Computed values

LAK on r2SCAN geometries run on amorphous indium gallium zinc oxide with an atomic ratio of In:Ga:Zn = 5:1:3, Zn atom (bonded to 4 O; 3.87 Å from the defect) at an O vacancy holding two H (charge +2; as one H on metal and a hydroxyl; the missing O was bonded to 2 In, 1 Ga and 1 Zn; nearest metals In at 2.2 Å, Zn at 2.2 Å, In at 2.3 Å, Ga at 2.3 Å and In at 3.4 Å) (remark: such values missed their lab check; a learned potential made the glass) finished: C_Q(⁶⁷Zn) = 28.2 MHz
r2SCAN+rVV10 run on otherwise H-covered 3C-SiC(001)-2×1, band of the bend of SiH bonded to two C and Si (the lower in wavenumber of 2 such; one mode per cell) beside the reacting site before the step C2H2(g) → C2H2* (at the two atoms of one dimer (bare Si and bare Si)), 1.5 nm² cell (remark: not checked against measurements; less sure, as it couples to atoms that were held) finished: out-of-plane IR intensity per cell = 0.4 km/mol
ωB97M-V/SMD//B3LYP-D4 run on the first transition state in the aqueous oxidation of the Ge-Si bond of GeH2(SiH3)-SiH3 (a cluster model of SiGe) by H2O2, 1 further explicit water, etchant at 1 mol/L, multistep oxidation; at this point: Si-O forms finished: Ge-Si Wiberg bond order (bond to the leaving group) = 0.96, IAO atomic charge at the Ge centre = 0.04 e, partial charge on the leaving silicon from intrinsic atomic orbital analysis = 0.50 e
transition-state theory on RPBE//r2SCAN+rVV10 run on uncovered Ta(110) surface, reaction AlMe3 → AlMe2* + Me* (dissociative adsorption), 1.23 nm² surface cell (remark: r2SCAN+rVV10 missed its lab check on barriers; a barrierless path may exist; a lower path may exist) finished: log10(k/s⁻¹) from the adsorbed state at 100 °C = 9.3, log10(k/s⁻¹) from the adsorbed state at 200 °C = 10.0, log10(k/s⁻¹) from the adsorbed state at 300 °C = 10.5, log10(k/s⁻¹) from the adsorbed state at 400 °C = 10.9